With r²SCAN on a learned potential's paths, we obtain for boron vacancy hopping in ReHo₃B₇ (Cmcm, orthorhombic) (path: the easiest that leads in all three directions) a migration barrier in all three directions of 3.44 eV.

With r²SCAN on a learned potential's paths, we obtain for interstitial oxygen (Oᵢ) diffusion in tetragonal magnesium orthotitanate (path: the easiest that leads in all three directions) a migration barrier in all three directions of 0.84 eV.

With r²SCAN+rVV10 on a learned potential's paths, we obtain for K migration by the vacancy mechanism in K2P2S6 (Immm) (charge: 1, path: the easiest that leads in all three directions) a migration barrier in all three directions of 1.27 eV.

Calculations on oxygen vacancy hopping in HZO (P4̄m2, tetragonal) (ion charge: -2, path: the easiest that leads in all three directions) with r²SCAN on a learned potential's paths yield a migration barrier in all three directions of 0.80 eV.

Calculations on silver vacancy hopping in AlAg₅Pd₂ (Pbam, orthorhombic) (path: the easiest that leads in all three directions) with r²SCAN on a learned potential's paths yield a migration barrier in all three directions of 0.55 eV.

Calculations on interstitial aluminum (Alᵢ) diffusion in Al₉Co₂Eu (P6/mmm, hexagonal) (path: the easiest that leads in all three directions) with r²SCAN on a learned potential's paths yield a migration barrier in all three directions of 1.06 eV.

With r²SCAN on a learned potential's paths, we obtain for interstitial fluorine (Fᵢ) diffusion in cubic perovskite HgRbF₃ (ion charge: -1, path: the easiest that leads in all three directions) a migration barrier in all three directions of 0.25 eV.

With r²SCAN on a learned potential's paths, we obtain for magnesium vacancy hopping in magnesium metagermanate ilmenite (ion charge: 2, path: the easiest that leads in all three directions) a migration barrier in all three directions of 1.24 eV.

With r²SCAN on a learned potential's paths, we obtain for vanadium vacancy hopping in A15 AuV₃ (path: the easiest that leads in all three directions) a migration barrier in all three directions of 2.01 eV.

With r²SCAN on a learned potential's paths, we obtain for platinum vacancy hopping in Pt₂LaB (P6₂22, hexagonal) (path: the easiest that leads in all three directions) a migration barrier in all three directions of 2.25 eV.

Calculations on interstitial cadmium (Cdᵢ) diffusion in Cd₂OS (I4̄2d, tetragonal) (ion charge: 2, path: the easiest that leads in all three directions) with r²SCAN on a learned potential's paths yield a migration barrier in all three directions of 0.32 eV.

Calculations on Y migration by the vacancy mechanism in Y5Mo2O12 (C2) (charge: 3, path: the easiest that leads in all three directions) with r²SCAN+U on a learned potential's paths yield a migration barrier in all three directions of 3.42 eV.

Calculations on lead vacancy hopping in Ga₃Pb₃Ge₂SbO₁₄ (P321, trigonal) (ion charge: 2, path: the easiest that leads in all three directions) with r²SCAN on a learned potential's paths yield a migration barrier in all three directions of 2.56 eV.

With r²SCAN on a learned potential's paths, we obtain for carbon vacancy hopping in CoZr₃C (Cmcm, orthorhombic) (path: the easiest that leads in all three directions) a migration barrier in all three directions of 3.57 eV.

Calculations on lanthanum vacancy hopping in weberite-type TaLa₃O₇ (ion charge: 3, path: the easiest that leads in all three directions) with r²SCAN on a learned potential's paths yield a migration barrier in all three directions of 2.40 eV.

Calculations on fluorine vacancy hopping in magnesium fluoride (I4₁/amd, tetragonal) (ion charge: -1, path: the easiest that leads in all three directions) with r²SCAN on a learned potential's paths yield a migration barrier in all three directions of 0.95 eV.

Calculations on calcium vacancy hopping in WCaBa₂N₄ (Fddd, orthorhombic) (ion charge: 2, path: the easiest that leads in all three directions) with r²SCAN on a learned potential's paths yield a migration barrier in all three directions of 3.79 eV.

With r²SCAN on a learned potential's paths, we obtain for Se migration by the interstitial mechanism in Sc2AsSe (P63/mmc) (path: the easiest that leads in all three directions) a migration barrier in all three directions of 1.38 eV.

Calculations on strontium vacancy hopping in strontium subnitride (R3̄m, rhombohedral) (path: the easiest that leads in all three directions) with r²SCAN+rVV10 on a learned potential's paths yield a migration barrier in all three directions of 2.23 eV.

Calculations on oxygen vacancy hopping in monoclinic lanthanum tantalate (P2₁/c, monoclinic) (ion charge: -2, path: the easiest that leads in all three directions) with r²SCAN on a learned potential's paths yield a migration barrier in all three directions of 0.99 eV.

With r²SCAN on a learned potential's paths, we obtain for lithium vacancy hopping in NbTa₃Li₄O₁₂ (R3, rhombohedral) (ion charge: 1, path: the easiest that leads in all three directions) a migration barrier in all three directions of 1.38 eV.

With r²SCAN+rVV10 on a learned potential's paths, we obtain for Cs migration by the vacancy mechanism in Cs10PdP4S16 (P42/mmc) (charge: 1, path: the easiest that leads in all three directions) a migration barrier in all three directions of 0.68 eV.

Calculations on Ca migration by the interstitial mechanism in Ca3Al2Ge2 (Immm) (path: the easiest that leads in all three directions) with r²SCAN on a learned potential's paths yield a migration barrier in all three directions of 0.75 eV.

Calculations on O migration by the vacancy mechanism in orthorhombic LaScO3 (Pnma) (charge: -2, path: the easiest that leads in all three directions) with r²SCAN on a learned potential's paths yield a migration barrier in all three directions of 0.57 eV.

With r²SCAN on a learned potential's paths, we obtain for boron vacancy hopping in oP10-iron tetraboride (path: the easiest that leads in all three directions) a migration barrier in all three directions of 1.41 eV.

With r²SCAN on a learned potential's paths, we obtain for boron vacancy hopping in Al₃Ru₄B₂ (P4/mmm, tetragonal) (path: the easiest that leads in all three directions) a migration barrier in all three directions of 3.93 eV.

Calculations on Ca migration by the vacancy mechanism in Ca2MnSbO6 (P21/m) (charge: 2, path: the easiest that leads in all three directions) with r²SCAN+U on a learned potential's paths yield a migration barrier in all three directions of 3.49 eV.

With r²SCAN+rVV10 on a learned potential's paths, we obtain for interstitial sulfur (Sᵢ) diffusion in K2NiF4-type ZrBa₂S₄ (path: the easiest that leads in all three directions) a migration barrier in all three directions of 0.78 eV.

Calculations on oxygen vacancy hopping in monoclinic zinc tungstate (ion charge: -2, path: the easiest that leads in all three directions) with r²SCAN on a learned potential's paths yield a migration barrier in all three directions of 2.61 eV.

With r²SCAN on a learned potential's paths, we obtain for boron vacancy hopping in β-manganese monoboride (path: the easiest that leads in all three directions) a migration barrier in all three directions of 3.40 eV.

Calculations on interstitial arsenic (Asᵢ) diffusion in CoZrAs (Pnma, orthorhombic) (path: the easiest that leads in all three directions) with r²SCAN on a learned potential's paths yield a migration barrier in all three directions of 1.38 eV.

Calculations on Al migration by the interstitial mechanism in GaAlP2 (P-4m2) (charge: 3, path: the easiest that leads in all three directions) with r²SCAN on a learned potential's paths yield a migration barrier in all three directions of 1.37 eV.